According to PBEsol, Na3H2F [P-3m1, trigonal] has an elastic Debye temperature of 488.0 K.
At the PBEsol level, Mg2ZnBN3 [P6_3/mmc, hexagonal] shows an elastic Debye temperature of 506.6 K.
At the PBEsol level, HgHfI6 [R-3, rhombohedral] shows an elastic Debye temperature of 101.5 K.
At the PBEsol level, LaZn3Ge [I4mm, tetragonal] shows an elastic Debye temperature of 337.3 K.
At the PBEsol level, CsTaOBr4 [C2, monoclinic] shows an elastic Debye temperature of 134.6 K.
At the PBEsol level, TaAgZnIn [P4mm] shows an elastic Debye temperature of 262.8 K.
According to PET-OMat-S (machine-learned potential), La2NdYPd4 [Cm, monoclinic] has an elastic Debye temperature of 173.3 K.
At the PBEsol level, NaBiS2 [R3m, rhombohedral] shows an elastic Debye temperature of 218.4 K.
According to PBEsol, Ti3Rh [Cmcm] has an elastic Debye temperature of 412.6 K.
According to PBEsol, Cs2IF [P4/mmm] has an elastic Debye temperature of 115.5 K.
At the PBEsol level, Ir2RhAl3 [Cmmm] shows an elastic Debye temperature of 434.4 K.
According to PBEsol, HfNb2Mo [P4/mmm, tetragonal] has an elastic Debye temperature of 282.9 K.
According to LDA, RbNaBr2 [R-3m] has an elastic Debye temperature of 176.1 K.
According to PBEsol, Rb2Cs2ThO4 [C2/m, monoclinic] has an elastic Debye temperature of 162.0 K.
According to PBEsol, Ag2Te2S [C2/m, monoclinic] has an elastic Debye temperature of 131.4 K.
According to PBEsol, NbW2C2N [Amm2, orthorhombic] has an elastic Debye temperature of 673.3 K.
At the PBEsol level, YInCO [R-3m] shows an elastic Debye temperature of 457.5 K.
According to PBEsol, Cs2AgI [P4/mmm, tetragonal] has an elastic Debye temperature of 115.5 K.
According to PBEsol, Al4As3Bi [Amm2, orthorhombic] has an elastic Debye temperature of 310.2 K.
According to PET-OMAD-S+D3(BJ) (machine-learned potential), InGa3Al2Sb6 [Pmm2] has an elastic Debye temperature of 237.1 K.
According to PBEsol, In3Ga2AlSb6 [Pmm2, orthorhombic] has an elastic Debye temperature of 215.7 K.
At the LDA level, Ag2Al2SSe3 [C2, monoclinic] shows an elastic Debye temperature of 237.5 K.
At the PBEsol level, CaIn4Bi2 [C2/m, monoclinic] shows an elastic Debye temperature of 132.9 K.
At the PBEsol level, InGa2NSb2 [Cm, monoclinic] shows an elastic Debye temperature of 252.1 K.
At the PBEsol level, Sc2GaAlN4 [I-4] shows an elastic Debye temperature of 537.6 K.
According to r2SCAN, Hf3TiC4 [Pmmm, orthorhombic] has an elastic Debye temperature of 601.1 K.
At the PBEsol level, Sr2PtI [P2_1/m, monoclinic] shows an elastic Debye temperature of 170.7 K.
At the SevenNet-0 (machine-learned potential) level, Ag2BiAsO6 [C2, monoclinic] shows an elastic Debye temperature of 201.6 K.
At the PBEsol level, FrGaO2 [I-42d, tetragonal] shows an elastic Debye temperature of 254.2 K.
According to PBEsol, Y2PdTe [R3m, rhombohedral] has an elastic Debye temperature of 243.1 K.
At the PBEsol level, Pd3In [Pmmn, orthorhombic] shows an elastic Debye temperature of 272.0 K.
At the PBEsol level, BaSrPdAg [F-43m, cubic] shows an elastic Debye temperature of 167.1 K.